DFT results

monoclinic CaNdMgTaO₆ (space group Pc, #7) by HSE06 -> energy of formation -3.20 eV/atom
monoclinic CaGeTe₂ (space group Pm, #6) by HSE06 -> calculated least direct gap 1.39 eV
CaCo2O4 (space group Pnma) by an optimally tuned hybrid -> calculated band gap 1.67 eV
orthorhombic Zn₂BeO₃ (space group Cmc2₁, #36), (010) slab by r2SCAN -> surface energy 1.21 J/m2
tetragonal Ca₃Al₂O₆ (space group I4/mmm, #139) by r²SCAN+rVV10 -> lattice thermal conductivity in its best direction at 300 K by the Boltzmann equation in r2SCAN 9.18 W/(m K)
BaBi2O4 (space group C2/m) by HSE06 -> energy of formation -1.67 eV/atom
tetragonal LaNbSi (space group P4/nmm, #129) by rev-vdW-DF2 -> energy of formation -0.54 eV/atom
Ba2GeSi3O10 (space group P21) by r2SCAN -> bulk modulus 55 GPa
warwickite-type MgScO(BO₃) by r2SCAN -> calculated least direct gap 5.10 eV
Li2SnSiS4 (space group I-42m), carriers: holes by HSE06 -> hole mass in HSE06, in the lightest direction 0.59 mₑ, hole mass in HSE06, in the heaviest direction 0.71 mₑ, assured density-of-states mass of the holes in HSE06 1.80 mₑ, complexity factor of the holes in HSE06 4.9, assured complexity factor of the holes in HSE06 4.9, least vertical distance from the holes' band to the next, near its edge, in HSE06 0.41 eV
orthorhombic La₃InO₆ (space group Cmc2₁, #36) by r2SCAN -> density 6.33 g/cm³, energy above competing phases 29 meV/atom, cohesive energy 6.33 eV/atom
Sn2P2Se6 (space group Pc) by r²SCAN+rVV10 -> density 4.90 g/cm³, energy above competing phases 10 meV/atom, cohesive energy 3.32 eV/atom; vs experimental value: Sn2P2Se6 (P21/c): density 5.056 g/cm³ (single crystal, calculated from X-ray cell)
Ni2P2O7 (space group C2/m) by r²SCAN+U -> largest atomic moment 1.74 μB, magnetisation 0.00 T, lead of parallel spins over the best other order -4 meV per magnetic atom
orthorhombic CaYCu₃ (space group Cmcm, #63) by anisotropic Eliashberg theory in r²SCAN -> superconducting temperature by anisotropic Eliashberg theory in r2SCAN, with any correction for spin-orbit coupling 1.1 K
tetragonal PdAu₄In₂ (space group I4/mmm, #139) by r²SCAN, from the Fermi surface -> mean plasma frequency 6.69 eV
tetragonal Ag₂BeSnTe₄ (space group I4̄, #82), temperature: 300 by r²SCAN+rVV10 -> lattice thermal conductivity in its best direction at 300 K by the Boltzmann equation in r2SCAN 1.62 W/(m K), mean lattice thermal conductivity with one isotope of each element at 300 K by the Boltzmann equation in r2SCAN 1.59 W/(m K), share of the heat-carrying phonons' scattering that is by four-phonon collisions at 300 K by the Boltzmann equation in r2SCAN 26.8 %, free path beyond which half of the heat is carried at 300 K by the Boltzmann equation in r2SCAN 62.6 nm, lattice thermal conductivity along a at 300 K by the Boltzmann equation in r2SCAN 1.62 W/(m K), lattice thermal conductivity along b at 300 K by the Boltzmann equation in r2SCAN 1.62 W/(m K)